{"compound": "Dy2NiSn6(131) slab", "space_group": "#65", "system": "no spin", "method": "r2SCAN", "surface energy γ [J m⁻²]": 0.91}
{"compound": "LiBeVO4(110) slab", "space_group": "#82", "method": "r2SCAN", "surface energy γ [J m⁻²]": 0.79}
{"compound": "t-HfO2", "method": "r2SCAN", "density [g/cm^3]": 10.50, "cohesion energy [eV per atom]": 7.77, "measured": "HfO2 (phase not stated): density 10.108 g/cm³ (X-ray diffraction), cohesive energy 7.815 eV per atom (heats of formation)"}
{"compound": "PbSn7Te8", "space_group": "#160", "method": "HSE06", "theoretical band gap Eg [eV]": 0.44}
{"compound": "KThAsSe", "space_group": "#160", "method": "r2SCAN", "compression modulus [GPa]": 39}
{"compound": "La3Sb2Se3", "space_group": "#139", "method": "r2SCAN", "net magnetization [μB/atom]": 0.00}
{"compound": "TaW3TcO15", "space_group": "#4", "method": "r2SCAN", "enthalpy of formation [eV per atom]": -2.22}
{"compound": "Ru2TaO6", "space_group": "#65", "method": "r2SCAN", "remark": "the magnetic order is undecided", "largest local moment [μB]": 0.68, "magnetization [T]": 0.00, "absolute DOS spin polarization at EF [%]": 0.00}
{"compound": "LiMg2Al2PTe4", "space_group": "#4", "method": "HSEsol", "V/N [Å³ per atom]": 28.3}
{"compound": "Ta3Pd6Hg2", "space_group": "#71", "method": "r2SCAN+rVV10", "density [g/cm^3]": 14.59, "energy above the convex hull of competing phases [meV/atom]": 48, "cohesion energy [eV per atom]": 5.17, "density of states at the Fermi level [per eV per atom]": 0.46}
{"compound": "CaGdSc4O8", "space_group": "Pmn21", "method": "r2SCAN", "density [g/cm^3]": 5.07, "energy above the convex hull of competing phases [meV/atom]": 29, "cohesion energy [eV per atom]": 6.85, "density of states at the Fermi level [per eV per atom]": 0.15}
{"compound": "TiCrCo2Si2", "space_group": "#31", "method": "PBEsol", "enthalpy of formation [eV per atom]": -0.66}